First-principles data

Q: What does HSE06+SOC give for holes in Pd2P2O7 in C2/c (remark: The holes are so heavy that they may hop rather than move in bands, which the calculation assumes)?
A: The Seebeck coefficient S at T = 600 K and doping concentration 1e+18 cm⁻³ is 820 uV/K, the Seebeck coefficient S at T = 600 K and doping concentration 1e+19 cm⁻³ is 622 uV/K, the Seebeck coefficient S at T = 600 K and doping concentration 1e+20 cm⁻³ is 423 uV/K and the Seebeck coefficient S at T = 600 K and doping concentration 1e+21 cm⁻³ is 222 uV/K.

Q: What does r2SCAN+SOC give for holes in orthorhombic La4O4Se2S in No. 38?
A: The Seebeck coefficient S at T = 600 K and doping concentration 1e+18 cm⁻³ is 715 uV/K, the Seebeck coefficient S at T = 600 K and doping concentration 1e+19 cm⁻³ is 518 uV/K, the Seebeck coefficient S at T = 600 K and doping concentration 1e+20 cm⁻³ is 326 uV/K and the Seebeck coefficient S at T = 600 K and doping concentration 1e+21 cm⁻³ is 158 uV/K.

Task: estimate the DFT-r2SCAN result for cubic HgAl2S4 in No. 227 (remark: without LO-TO splitting).
Answer: highest-frequency Γ mode without LO–TO splitting 432 cm-1

Task: estimate the HSE06+SOC result for holes in monoclinic Ca2ZnMoO6 in No. 14.
Answer: Seebeck coefficient S at T = 900 K and doping concentration 1e+18 cm⁻³ 875 uV/K, Seebeck coefficient S at T = 900 K and doping concentration 1e+19 cm⁻³ 677 uV/K, Seebeck coefficient S at T = 900 K and doping concentration 1e+20 cm⁻³ 479 uV/K and Seebeck coefficient S at T = 900 K and doping concentration 1e+21 cm⁻³ 280 uV/K

Task: estimate the r2SCAN+SOC result for tetragonal Cu2ZnTiS4 in No. 121 (remark: The undoped crystal's own electrons and holes change the coefficient by 10 μV/K or more up to 10¹⁸ per cm³ at 600 K and up to 10¹⁹ at 900 K, and the second set's often at heavier doping and lower temperature too. Those values, of which some even have their sign reversed, hang on the gap, and on giving electrons and holes the same relaxation time. r2SCAN usually makes a gap too narrow. HSE06 gives these bands a gap of 1.64 eV).
Answer: intrinsic conductivity normalised by the relaxation time τ at 600 K 0.0064 ×10¹⁸ per Ω m s and intrinsic conductivity normalised by the relaxation time τ at 900 K 0.13 ×10¹⁸ per Ω m s

Task: estimate the HSE06+SOC result for hexagonal LuAl3C3 in No. 194.
Answer: σ_a/τ (undoped, 600 K) 0.0063 ×10¹⁸ per Ω m s, σ_a/τ (undoped, 900 K) 0.11 ×10¹⁸ per Ω m s, conductivity-to-relaxation-time ratio (undoped, c direction, 600 K) 0.0099 ×10¹⁸ per Ω m s and conductivity-to-relaxation-time ratio (undoped, c direction, 900 K) 0.16 ×10¹⁸ per Ω m s

Task: estimate the DFT-r2SCAN result for rhombohedral Ba3AgPdO6 in No. 167.
Answer: minimum palladium–oxygen bond distance d_min 2.02 Å, minimum silver–oxygen bond distance d_min 2.40 Å and minimum barium–oxygen bond distance d_min 2.69 Å

Task: estimate the DFT-r2SCAN result for trigonal ordered InSe0.5S0.5 in No. 156 (remark: signs depend on the cell's orientation).
Answer: second harmonic generation (SHG) coefficient d33 99.2 pm/V, second harmonic generation (SHG) coefficient d22 -30.4 pm/V and second harmonic generation (SHG) coefficient d31 -18.9 pm/V

Q: What does r2SCAN+rVV10 give for triclinic InPSe3S in No. 1 (T = 600 K)?
A: The wavenumber below which vibrational modes carry 50% of the heat current is 30 cm-1 and the wavenumber below which vibrational modes carry 90% of the heat current is 55 cm-1.

Q: What does DFT-HSE06 give for cubic Sn(SeO3)2 (tin(IV) selenite) in No. 205?
A: The high-frequency dielectric constant is 3.12, the refractive index n is 1.77, the Δn is 0.000, the R (below E_g) is 0.077 and the electronic polarizability is 13.8 Å³ per formula unit.

Task: estimate the DFT-r2SCAN result for monoclinic Ba2Sn3O8 in No. 12.
Answer: static dielectric constant κ 9.9

Task: estimate the DFT-r2SCAN result for B-type gadolinium pyrosilicate.
Answer: √⟨u_a²⟩ of Gd at 298 K 0.076 Å, rms displacement of Gd along the b axis at 298 K 0.076 Å, rms displacement of Gd along c at 298 K 0.073 Å, √⟨u_a²⟩ of Si at 298 K 0.064 Å, rms displacement of Si along the b axis at 298 K 0.064 Å and rms displacement of Si along c at 298 K 0.068 Å

Q: What does DFT-r2SCAN give for Ag3MoO3F3 in R3?
A: The energy above the hull (EAH) is 0.0 meV/atom, the crystal binding energy relative to isolated atoms is 4.12 eV/atom and the density ρ is 6.28 g/cm^3.

Q: What does r2SCAN+rVV10 give for monoclinic TaS4 in No. 15?
A: The energy above the hull (EAH) is 67 meV/atom, the crystal binding energy relative to isolated atoms is 4.83 eV/atom, the density ρ is 4.60 g/cm^3 and the formation energy E_f calculated with spin–orbit coupling (SOC) is -0.699 eV/atom.

Task: estimate the r2SCAN+rVV10 result for KPaAs2 in R-3m (at 300 K).
Answer: κ_L,a 8.3 W/mK, κ_L along b 8.3 W/mK and lattice thermal conductivity along the c axis 1.9 W/mK

Task: estimate the DFT-HSE06 result for PbFCl-type barium fluoroiodide.
Answer: high-frequency dielectric constant 3.47, refractive index n 1.86, Δn 0.040, R (below E_g) 0.091 and electronic polarizability 9.21 Å³ per formula unit